DFT results

| compound | symmetry | case | measured | theory | work function [eV] |
|---|---|---|---|---|---|
| hexagonal Ag2GaSn | P-6m2, #187 | (11-20) facet, slab thickness = 4.8 Å | - | r²SCAN | 4.44 |
| MnP-type PtSi | - | (001) facet, slab thickness = 8.9 Å | PtSi (Pnma): work function 5.4 eV (300 K) | PBE | 4.70 |